HfTiS4 in P2/m, sheet, 2 layers; PBE+D3(BJ); cleavage energy Ecl: 0.47 J m-2
Bi2Te2Se in R-3m, sheet, 2 layers; LDA; cleavage energy Ecl: 0.27 J m-2
BiSb₃Te₆ in Pm, sheet, 2-layer; MACE-MPA-0+D3(BJ) (machine-learned potential); cleavage energy Ecl: 0.50 J m-2
PtPdS₄ in P2/m, sheet, 1-layer slab; PBE+D3(BJ); cleavage energy Ecl: 0.61 J m-2
CuInP₂Se₆ in P-31c, sheet, 1-layer slab; PBE+D3(BJ); cleavage energy Ecl: 0.37 J m-2
Ge2SSe in P21/m, sheet, 3 layers; rev-vdW-DF2; cleavage energy Ecl: 0.51 J m-2
tetradymite (Bi₂Te₂S) in R-3m, sheet, 1-layer slab; LDA; cleavage energy Ecl: 0.25 J m-2
CuI in P3m1, sheet, 2-layer; PBE+D3; cleavage energy Ecl: 0.32 J m-2
MoPBr in P63mc, sheet, 2 layers; PBE+D3(BJ); cleavage energy Ecl: 1.11 J m-2
ordered MoSe₁.₅Te₀.₅ in Cm, sheet, 2-layer; PET-OMat-S+D3(BJ) (machine-learned potential); cleavage energy Ecl: 0.58 J m-2
BN in Fmm2, sheet, 4-layer; r²SCAN+rVV10; cleavage energy Ecl: 0.40 J m-2
InTe in R3m, sheet, 1-layer slab; PBE+D3(BJ); cleavage energy Ecl: 0.31 J m-2